Calculated properties

crystal  symmetry  theory  result
Mg4TeSe3  R3m  diffusion Monte Carlo on cohesion (with LDA's fixed nodes, against r2SCAN+rVV10)  cohesive energy correction ΔE_coh from diffusion quantum Monte Carlo -0.10 eV atom⁻¹
La2MoO6  P-3c1  r2SCAN meta-GGA  bulk modulus 137 GPa
triclinic CaO₆SrVW  P1̄, triclinic  HSE06 hybrid DFT  maximum local magnetic moment 2.01 μ_B; magnetisation μ0M 0.00 T; E(lowest non-FM order) − E(FM) -70 meV per magnetic atom
BaGeO2  Cmcm  r2SCAN meta-GGA  magnetization M 0.00 Bohr magnetons per atom